r2SCAN molecular dynamics run on AlN(0001), with NH2 on three in four of the top Al atoms and NH3 on the rest, recoil ejection of NH2 from the surface, kick along the outward normal to the group NH2 as a whole, which has 1 N-Al bond to the surface and whose N lies 0.57 Å below the highest atom, 1.00 nm² cell at 0 K, one trajectory after a recoil of 5.31 eV finished: peak force opposing NH2 ejection = 2.55 eV/Å, vertical displacement of NH2 at maximum force = 0.44 angstrom, polar emission angle of NH2 on clearing the surface = 13 °, in-plane translational energy of NH2 on leaving the surface = 0.03 eV, internal (rotational + vibrational) kinetic energy of the ejected NH2 as it comes clear = 0.03 eV, E_kin of the slab at the instant the ejected NH2 clears the surface = 0.27 eV